Calculated properties

TiHf2S6, free-standing 2D crystal, biaxial in-plane strain ε = +1.5% by rev-vdW-DF2 -> CBM depth below vacuum 5.74 eV
WMo3S8, free-standing 2D crystal by DFT (PBE) -> CBM depth below vacuum 4.18 eV
Hf2S3Se, free-standing 2D crystal, uniaxial strain ε_yy = +0.75%, y in-plane and ⊥ shortest lattice vector by DFT (PBE) -> CBM depth below vacuum 5.07 eV
W3MoSe8, free-standing 2D crystal by LAK -> CBM depth below vacuum 3.68 eV
Bi2SeTe2, free-standing 2D crystal by hybrid DFT (HSE06) (remark: doubtful) -> CBM depth below vacuum 4.86 eV
Sn4S5Se3, sheet by DFT (PBEsol) (remark: doubtful) -> CBM depth below vacuum 5.19 eV
TiPbCl3I3, free-standing 2D crystal, biaxial in-plane strain ε = +1.6% by r2SCAN+rVV10 (remark: doubtful) -> CBM depth below vacuum 5.11 eV
GaAlTe2, sheet, +1.6% biaxial strain in its plane by PBEsol+SOC (remark: doubtful) -> CBM depth below vacuum 3.80 eV